Ge on Si's site near the interface of amorphous SiO2 on amorphous InGaZnO4 (model 2), 2.5 Å into the amorphous SiO2 from interface 1
functional: r²SCAN
remark: one site in one model; shallow levels aren't counted
Fermi-level-independent charge state in the band gap of amorphous InGaZnO4: 0.00 e